DFT results

We ran rev-vdW-DF2 on Sb_2 adsorbed on TMS-functionalized α-cristobalite SiO2(101) (2.4 O-TMS and 2.4 OH groups per nm²) (best structure from the search, no reaction with the substrate) (remark: the same calculation in r2SCAN+rVV10 missed its lab check; an atom lies within the surface; may include a change of the surface itself; includes the cost of raising sunken adatoms to the surface) and found that its energy gain per atom on clustering of isolated adatoms (positive if clustering is favourable) is 1.56 eV and its detachment energy of one atom to an isolated adatom is 3.12 eV.